{"formula": "Li₂MnO₂", "sg": "Fdd2", "xc": "r2SCAN", "highest magnetic moment on any atom [Bohr magnetons]": 3.83, "volume magnetization μ_0M [T]": 0.00, "ferromagnetic stabilization energy relative to the lowest competing magnetic order [meV per magnetic atom]": -145}
{"formula": "NaSrRu₈O₁₆", "sg": "P4/m", "xc": "r2SCAN", "theoretical density [g/cm³]": 7.02, "signed distance to the hull of all other phases (positive above) [meV atom⁻¹]": 40, "E_coh [eV/atom]": 5.12, "D(E_F) [per eV per atom]": 0.30}